{"compound": "amorphous WO3 with 4.1 OH per nm² (a model of tungsten's native oxide)", "system": "tricarbonyl(trimethylenemethane)ruthenium adsorbed on a full inhibitor layer of (dimethylamino)trimethylsilane (bound by SiMe3(NMe2) + H* → SiC3H9* + C2H7N; 2.7 per nm²), less one molecule per cell,, 1.46 nm² cell", "method": "r2SCAN+rVV10", "remark": "not checked against measurements; one patch of a glass that a learned potential made", "adsorption energy for molecular (undissociated) adsorption, negative if favourable [eV]": -0.74}
{"compound": "the gas-phase reaction CH2ICHO → CH2CO + HI", "method": "rev-vdW-DF2//ωB97M-V", "remark": "the same calculation in ωB97M-V missed its lab check on main-group barriers", "activation enthalpy of an individual reaction step at 298 K [kJ mol⁻¹]": 158.0}
{"compound": "copper (111) surface with a quarter of its top-layer atoms replaced by platinum", "method": "r2SCAN+rVV10", "remark": "the added element's arrangement is assumed", "εd − EF of surface-layer Cu [eV]": -2.50, "εd − EF of surface-layer Pt [eV]": -2.68}
{"compound": "gas-phase reaction Sn(NHMe)4 → Sn(NHMe)3 + NHMe", "method": "CCSD(T)//PBE0-D3(BJ)", "remark": "not checked against measurements", "enthalpy of bond dissociation at 298 K [kJ mol⁻¹]": 273.9}
{"compound": "scandium-doped zinc blende GaN, 12.5 at.% on the cation sublattice", "system": "no applied stress, one SQS realization with cell contents Ga42Sc6N48", "method": "r2SCAN+rVV10", "unit-cell edge length a [Å]": 4.536}
{"compound": "non-crystalline In2O3", "system": "O atom (bonded to 3 In; 3.19 Å from the defect) at an O vacancy holding two H (charge 0; as two H on metals; the missing O was bonded to 4 In; nearest metals In at 2.1 Å, In at 2.4 Å, In at 2.7 Å, In at 2.8 Å and In at 3.5 Å)", "method": "r2SCAN", "remark": "not checked against measurements; a learned potential made the glass; includes a lasting rearrangement of the glass; with the core hole its sign may differ", "initial-state O 1s core-level shift (CLS) from the mean O binding energy in the defect-free film [eV]": 0.11, "O 1s binding energy shift in the initial-state approximation, relative to the same atom without the defect [eV]": 0.12}
{"compound": "beta-Si3N4", "space_group": "P63/m", "system": "interstitial Ta, charge -2, spin 1/2, about C1 symmetry, nucleus: Si with 4 N at 1.78 to 1.83 Å, 2.58 Å from the atom with the most spin", "method": "DD-PBE0 on HSE06 geometries", "remark": "a lower, rearranged state exists; the isotropic part lacks core polarization", "isotropic part of the ²⁹Si hyperfine tensor [MHz]": 14.6, "A_dip(²⁹Si) (A∥ = A_iso + 2A_dip) [MHz]": -0.71}
{"compound": "isolated neutral S–Rb atom pair", "system": "lowest-energy state found, classical scattering from the repulsive branch, Rb incident on S at rest, as a function of laboratory energy", "method": "scalar-relativistic r2SCAN", "remark": "not checked against measurements", "Sn at 367 eV [eV Å²]": 590, "Sn at 1100 eV [eV Å²]": 1040, "Sn at 3666 eV [eV Å²]": 1640, "Sn at 10998 eV [eV Å²]": 2330}
{"compound": "gaseous BBr3(OMe2)⁻", "system": "doublet, in loosely held pieces, anion of: tribromo(dimethyl ether)boron", "method": "ωB97X-D3(BJ)", "Hirshfeld charge q(B) [e]": 0.07, "least positive Hirshfeld charge at a single Br center [e]": -0.27, "most positive Hirshfeld charge on a single Br atom [e]": -0.25, "Hirshfeld Nα − Nβ for the B atom": 0.00, "Hirshfeld spin population on each Br atom": 0.00}
{"compound": "alpha-AlF3", "space_group": "R-3c", "system": "Si on Al's site", "method": "DD-RSH-CAM", "remark": "the host's gap may be too wide; this method missed its lab check", "(+/-) defect level above the top of the valence band [eV]": 12.60, "(+/-) defect level below the bottom of the conduction band [eV]": 2.92}
{"compound": "tetragonal tin monophosphide", "method": "RPBE", "remark": "not checked against measurements", "product of bulk resistivity and electron mean free path for current along a, with constant mean free path [×10⁻¹⁶ Ω m²]": 9.15, "ρ₀λ product along c (constant mean free path approximation) [×10⁻¹⁶ Ω m²]": 81.6, "directionally averaged resistivity–mean free path product, constant-λ approximation [×10⁻¹⁶ Ω m²]": 13.0}
{"compound": "Ga dangling bond (backed by three N) with added F near the interface of SiO2 on the polar faces of GaN", "system": "depth 0.7 Å in the GaN, Ga-polar (0001) face against SiO2, interface 1", "method": "HSE06", "remark": "one site in one model; the site was built around H, so may be tight; a lower structure may be missing; not checked against measurements", "binding energy with respect to atomic F (positive = exothermic binding), q = 0 → 0 [eV]": 5.21, "binding energy relative to an isolated F atom (positive if bound) with the Fermi level at the valence band maximum of GaN [eV]": 2.20, "binding energy relative to an isolated F atom with the Fermi level at midgap of GaN (positive = bound) [eV]": 3.81, "binding energy with respect to free atomic fluorine for a Fermi level at the GaN conduction-band edge (positive means favourable) [eV]": 5.21}
{"compound": "hydroxylated α-Al2O3(0001) (15.3 bridging OH per nm²) with adsorbed HCHO", "system": "non-dissociative adsorption, θ = 0.73 nm⁻²", "method": "HSE06-D3//r2SCAN+rVV10", "remark": "not checked against measurements", "adsorption energy, negative when adsorption is favourable [eV]": -0.46}
{"compound": "a free-standing (111) film of 5 cation layers cut from polar orthorhombic (Pca21) HfO2", "system": "polar axis c, at +1.5% biaxial strain, with 1 × (OH⁻ added on the positive face and H⁺ added on the negative face) per 46 Å² cell", "method": "r2SCAN+rVV10", "remark": "not checked against measurements; sensitive to the arrangement of H", "ΔE_vac (P+ surface minus P− surface) [eV]": 0.61, "Δ(E_vac − E_VBM) relative to the bare film (bulk VBM, mean of the two faces) [eV]": -0.65}
{"compound": "the aqueous cleavage of the Si-O bond of Si(CH3)(OH)2-OSi(OH)3 (a cluster model of a low-k organosilicate) by HF with H3O⁺", "system": "3 further explicit waters, etchant at 1 mol/L, its parts already together, associative path", "method": "PBE0-D3(BJ)/SMD//B3LYP-D4", "remark": "this method missed its lab check", "maximum Gibbs energy rise from the reactants or any minimum to a later transition state at 25 °C [kJ mol⁻¹]": 57.3, "log10(k_Eyring/s⁻¹) per bond at 25 °C with 1 mol/L pre-associated etchant": 2.8}
{"compound": "CuAl2", "space_group": "I4/mcm", "system": "He trapped at a vacancy of Cu, He next to 10 Al and 3 Cu, one Al atom moved from its own site to a site of Cu", "method": "r2SCAN", "partial charge on helium from Bader analysis [e]": -0.10, "volume of the He atom's Bader basin [Å3]": 6.6}
{"compound": "surface decomposition of CHNH2* to CHNH* + H* on the Al termination of Al3Ta(110)", "method": "r2SCAN+rVV10//rev-vdW-DF2", "remark": "the same calculation in rev-vdW-DF2 missed its lab check", "activation energy from the adsorbed reactant [eV]": 1.58}
{"compound": "H-terminated Si(100)-(2×1) (one H per dimer atom)", "system": "Si atom (in SiH2; bonded to 2 H, and to 2 Si of the surface) of reacted SiH2 (inserted into a surface Si-Si bond), 0.85 nm⁻² coverage", "method": "HSE06 ΔSCF on r2SCAN+rVV10 geometries", "remark": "not checked against measurements; other products may be lower", "Si 2p3/2 BE shift from Si with 2 bonded H neighbors in SiH2 vapor [eV]": -3.83}
{"compound": "aluminum nitride", "system": "Ag_Al center, charge state -2, free-carrier scattering neglected, defect concentration 1 × 10²⁰ cm⁻³, directionally averaged", "method": "r2SCAN + T-matrix and Boltzmann transport", "remark": "this method missed its lab check on dopants that give free carriers; the defect's scattering is probably a little low", "lattice thermal conductivity (LTC) at T = 200 K [W/m-K]": 152, "lattice thermal conductivity (LTC) at T = 400 K [W/m-K]": 97.2, "lattice thermal conductivity (LTC) at T = 600 K [W/m-K]": 72.6}
{"compound": "gas-phase reaction SbH2(NCO) → SbH2 + NCO", "method": "CCSD(T)//PBE0-D3(BJ)", "remark": "not checked against measurements", "enthalpy of bond dissociation at 298 K [kJ mol⁻¹]": 307.4}
{"compound": "gas-phase reaction [BCl2(OtBu)]2 → 2 BCl2(OtBu)", "method": "PBE0-D3(BJ)", "remark": "not checked against measurements", "enthalpy change of dissociation at 298 K [kJ mol⁻¹]": 45.5, "ΔS(298 K, 1 bar) for the reaction [J/(mol K)]": 229}
{"compound": "[BiF2(H2O)5]⁺ dissolved in water", "system": "distorted pentagonal bipyramidal, singlet", "method": "ωB97M-V/SMD//B3LYP-D4 with no outer waters", "smallest Wiberg bond order among the Bi–F bonds": 0.46, "largest Wiberg index of any bond between bismuth and fluorine": 0.49, "Bi–Ow Wiberg bond index (min)": 0.14, "maximum Bi–OH₂ Wiberg bond index": 0.25}
{"compound": "gas-phase dissociation GaCl2(OtBu) → GaCl(OtBu) + Cl", "method": "B2GP-PLYP-D3(BJ)//ωB97X-D3(BJ)", "remark": "not checked against measurements", "BDE at 0 K [eV]": 4.18}
{"compound": "freestanding (001)-oriented monoclinic Hf0.5Zr0.5O2 (P21/c) thin film with a thickness of 5 cation layers", "system": "Hf and Zr ordered on alternating planes, unpassivated", "method": "HSE06 on r2SCAN+rVV10 geometries", "remark": "not checked against measurements", "surface energy per unit area (mean of both faces) [J/m²]": 1.54, "energy difference E − Em (m: bulk monoclinic P21/c phase) [meV per cation]": 510.1, "bulk energy difference ΔE, parent phase minus monoclinic (P21/c) phase [meV per cation]": 0.1, "magnitude of the vacuum potential step across the slab [eV]": 0.06}